HISS run on RbKCu2Te2 in P-3m1 finished: calculated bandgap energy E_g from HISS = 1.93 eV, calculated difference between the lowest direct and fundamental band gaps (E_dir − E_g) in HISS = 0.00 eV
r2SCAN+rVV10 run on intermetallic CsAuIn4 in No. 129 finished: shear modulus μ = 11 GPa, modulus of elasticity = 28 GPa